DFT results

[CHGNet 0.3.0 (machine-learned potential)] Sr3NBi in Pm-3m: longitudinal speed of sound in a polycrystal = 2.757 km/s, transverse speed of sound in a polycrystal = 1.160 km/s, elastic Debye temperature = 127.1 K
[MACE-MPA-0 (machine-learned potential)] RuGe in Pm-3m: longitudinal speed of sound in a polycrystal = 5.921 km/s, transverse speed of sound in a polycrystal = 2.849 km/s, elastic Debye temperature = 397.1 K
[SevenNet-0 (machine-learned potential)] rock-salt AgCl in Fm-3m: longitudinal speed of sound in a polycrystal = 2.817 km/s, transverse speed of sound in a polycrystal = 0.652 km/s, elastic Debye temperature = 78.95 K [lab value: longitudinal speed of sound = 3.132 km/s (rock salt, 293 K, Hill average of single-crystal constants, ultrasonic pulse), transverse speed of sound = 1.194 km/s (rock salt, 295 K, Hill average of single-crystal elastic constants, ultrasonic pulse), Debye temperature = 180 K (calorimetric, Debye fit near T = 0.3 theta)]
[PET-MAD-S 1.6 (machine-learned potential)] MoRu2Al in Fm-3m: longitudinal speed of sound in a polycrystal = 5.930 km/s, transverse speed of sound in a polycrystal = 3.010 km/s, elastic Debye temperature = 415.0 K